Computed values

optB86b-vdW on r2SCAN geometries predicts that La impurity in TiSi (Pnma) (chemical potentials bounded by the elemental phases or spontaneous vacancy formation, competing compounds not considered) (remark: the same calculation in r2SCAN missed its lab check; this route is in doubt) has an equilibrium activation energy of diffusion by Si vacancies, from its most stable site (Ti-rich) of 2.28 eV and an equilibrium activation energy of diffusion by Si vacancies, from its most stable site (Si-rich) of 6.92 eV.
PBEsol on r2SCAN geometries predicts that Ge impurity in NbSi2 (P6_222) (chemical potentials bounded by the elemental phases or spontaneous vacancy formation, competing compounds not considered) (remark: the same calculation in r2SCAN missed its lab check) has an equilibrium activation energy of diffusion by Si vacancies, from its most stable site (Nb-rich) of 2.45 eV and an equilibrium activation energy of diffusion by Si vacancies, from its most stable site (Si-rich) of 3.44 eV.
RPBE on r2SCAN geometries gives dissolved Sn in NiSi2 (Fm-3m) (rich limits set by the pure elements or spontaneous vacancies, ignoring other compounds) (remark: the same calculation in r2SCAN missed its lab check; this route is in doubt) an equilibrium activation energy of diffusion by Si vacancies, from its most stable site (Ni-rich) of 0.97 eV and an equilibrium activation energy of diffusion by Si vacancies, from its most stable site (Si-rich) of 1.44 eV.
RPBE on r2SCAN geometries gives Ir impurity in NiSi (Pnma) (chemical potentials bounded by the elemental phases or spontaneous vacancy formation, competing compounds not considered) (remark: the same calculation in r2SCAN missed its lab check; this route is in doubt) an equilibrium activation energy of diffusion by Si vacancies, from its most stable site (Ni-rich) of 2.58 eV and an equilibrium activation energy of diffusion by Si vacancies, from its most stable site (Si-rich) of 5.36 eV.
r2SCAN predicts that Co impurity in TiSi2 (Cmcm) (chemical potentials bounded by the elemental phases or spontaneous vacancy formation, competing compounds not considered) (remark: this method missed its lab check) has an equilibrium activation energy of diffusion by Si vacancies, from its most stable site (Ti-rich) of 1.19 eV and an equilibrium activation energy of diffusion by Si vacancies, from its most stable site (Si-rich) of 2.21 eV.
optB86b-vdW on r2SCAN geometries gives Al impurity in IrSi (Pnma) (chemical potentials bounded by the elemental phases or spontaneous vacancy formation, competing compounds not considered) (remark: the same calculation in r2SCAN missed its lab check) an equilibrium activation energy of diffusion by Si vacancies, from its most stable site (Ir-rich) of 3.19 eV and an equilibrium activation energy of diffusion by Si vacancies, from its most stable site (Si-rich) of 5.68 eV.
PBEsol on r2SCAN geometries gives Ta impurity in RuSi (Pm-3m) (chemical potentials bounded by the elemental phases or spontaneous vacancy formation, competing compounds not considered) (remark: the same calculation in r2SCAN missed its lab check; may not be converged with the cell's size; this route is in doubt) an equilibrium activation energy of diffusion by Si vacancies, from its most stable site (Ru-rich) of 4.14 eV and an equilibrium activation energy of diffusion by Si vacancies, from its most stable site (Si-rich) of 5.81 eV.
RPBE on r2SCAN geometries gives dissolved Bi in MoSi2 (I4/mmm) (rich limits set by the pure elements or spontaneous vacancies, ignoring other compounds) (remark: the same calculation in r2SCAN missed its lab check; may not be converged with the cell's size; this route is in doubt) an equilibrium activation energy of diffusion by Si vacancies, from its most stable site (Mo-rich) of 1.34 eV and an equilibrium activation energy of diffusion by Si vacancies, from its most stable site (Si-rich) of 2.03 eV.